Simulation summary

YTeCl (P4/nmm) / PET-OMat-S+D3(BJ) (machine-learned potential) / G_Hill: 33.51 GPa / Hill Young's modulus E_H: 86.36 GPa / second-order elastic constant C11: 95.96 GPa / second-order elastic constant C12: 62.97 GPa / second-order elastic constant C13: 40.98 GPa / second-order elastic constant C33: 132.2 GPa
In3Ga3N4As2 (P3m1) / GGA-PBEsol / G_Hill: 31.98 GPa / Hill Young's modulus E_H: 86.89 GPa / second-order elastic constant C11: 148.2 GPa / second-order elastic constant C12: 71.16 GPa / second-order elastic constant C13: 76.98 GPa / second-order elastic constant C33: 180.4 GPa
Bi₂Sb₄O₈S (P-1) / SevenNet-0 (machine-learned potential) / G_Hill: 11.89 GPa / Hill Young's modulus E_H: 28.87 GPa / max. Γ phonon freq. (computed cell): 663.4 1/cm / Poisson's ratio ν_H in the Hill approximation: 0.214 / longitudinal sound velocity v_l (polycrystalline): 2.368 km/s / speed of sound (shear waves, polycrystal): 1.429 km/s
TiTaW₂ (F-43m) / PET-OMAD-S (machine-learned potential) / G_Hill: 46.95 GPa / Hill Young's modulus E_H: 131.0 GPa / second-order elastic constant C11: 266.1 GPa / second-order elastic constant C12: 180.2 GPa / second-order elastic constant C44: 49.80 GPa / Poisson's ratio ν_H in the Hill approximation: 0.395